Simulation summary

amorphous InGaZnO_x (In/Ga/Zn molar ratio 1/3/2), O atom (bonded to 2 In and 1 Ga; 2.81 Å from the defect) at an O vacancy (charge +2; the missing O was bonded to 1 In, 1 Ga and 2 Zn; nearest metals Ga at 2.0 Å, Zn at 2.1 Å, Zn at 2.5 Å, In at 2.7 Å and Ga at 3.5 Å) by HSE06 on r²SCAN geometries (remark: such values missed their lab check; a learned potential made the glass; includes a lasting rearrangement of the glass) -> ¹⁷O NMR quadrupolar coupling parameter C_Q 4.34 MHz
wurtzite AlN (P6<sub>3</sub>mc), N-site C paired with N-site C, charge +3, spin 1/2, about Cs symmetry, nucleus: Al with 3 N at 1.85 to 1.86 Å and 2 C at 2.05 to 2.30 Å, 2.05 Å from the atom with the most spin by r²SCAN on HSE06 geometries -> ²⁷Al C<sub>Q</sub> 12.1 MHz, N↑ − N↓ in the atom's Voronoi cell 0.067 electrons
an O dangling bond (backed by one Hf) with added H near the interface of amorphous HfO2 on monolayer WS2, 2.0 Å into the amorphous HfO2 from interface 1 by HSE06+D3(BJ) (remark: one site in one model; a lower structure may be missing; not checked against measurements) -> hydrogen binding energy (positive when bound, relative to the free atom) for a charge-conserving reaction at q = 0 5.32 eV, binding energy (positive if bound) relative to a free H atom, Fermi level at the VBM of monolayer WS<sub>2</sub> 4.85 eV, atomic H binding energy (positive if bound), E<sub>F</sub> at mid-gap of single-layer WS<sub>2</sub> 4.69 eV, binding energy (positive if bound) relative to a free H atom, Fermi level at the CBM of monolayer WS<sub>2</sub> 3.66 eV
Si-site As at the commensurate tetragonal MoSi<sub>2</sub>(110)/TiN(111) heterointerface, N-terminated on the TiN side, solute on an Si site, 1.8 Å from the interface, 0.71 nm²/solute, 4:9 matched surface cells, rotated 0.1°, TiN strained by 0.9%/0.6% by r²SCAN (remark: not checked against measurements; an idealized interface, with no sites tried inside the TiN) -> E<sub>seg</sub> relative to a substitutional site in bulk MoSi<sub>2</sub> (negative if bound) -0.48 eV
hydroxylated hexagonal La<sub>2</sub>O<sub>3</sub>(0001) with a surface OH concentration of 10.0 × 10¹⁴ cm⁻², O atom (bonded to Mo, and to La of the surface) of intact adsorbed MoO2Cl2, areal coverage of 0.83 per square nanometer by PBEsol ΔSCF on r²SCAN+rVV10 geometries (remark: not checked against measurements; one of several forms of this termination; the surface is metastable, as it has a lower form; partly dissociated, with a bond stretched by over 18%; a bond of the surface opens; a little less sure, as it converged slowly) -> O 1s binding energy shift relative to O bonded to Mo in gas-phase MoO<sub>2</sub>Cl<sub>2</sub> -4.20 eV
zircon-type HfO<sub>4</sub>Si, Hf-site K by DD-RSH-CAM (remark: this charge state isn't settled) -> nearest-neighbour K–O distance, charge state -3 2.33 Å, Δr(K) from the lattice site, q = -3 0.00 Å
clean (0001) surface of α-quartz SiO<sub>2</sub>, reconstructed into siloxane bridges, Al atom (bonded to 2 C and Cl, and to O of the surface) of intact adsorbed AlMe2Cl, areal coverage of 0.70 per square nanometer by r²SCAN ΔSCF on r²SCAN+rVV10 geometries (remark: not checked against measurements) -> Al 2p3/2 binding energy shift relative to Al bonded to 2 C and Cl in gas-phase AlMe2Cl -1.42 eV, Al 2p3/2 initial-state shift with respect to Al bound to 2 C and Cl in the gas-phase AlMe2Cl molecule -0.61 eV, final-state (screening) contribution to the Al 2p3/2 core-level shift relative to Al bonded to 2 C and Cl in gaseous AlMe2Cl -0.81 eV
(CH<sub>3</sub>)<sub>3</sub>CNH<sub>2</sub>(ads) → CH<sub>3</sub>C(CH<sub>2</sub>)(CH<sub>3</sub>)NH<sub>2</sub>(ads) + H(ads) on Ru(0001) at a CO precoverage of 7.9 nm⁻², simulation cell of 1.02 nm² in the surface plane by harmonic transition-state theory on r²SCAN+rVV10//rev-vdW-DF2 (remark: the same calculation in rev-vdW-DF2 missed its lab check on clean surfaces' barriers; may be too fast, as any rise to the separated fragments isn't counted) -> log10 k<sub>fwd</sub> (s⁻¹) at 200 °C 6.6, log10 k<sub>fwd</sub> (s⁻¹) at 300 °C 7.7, log10 k<sub>fwd</sub> (s⁻¹) at 400 °C 8.4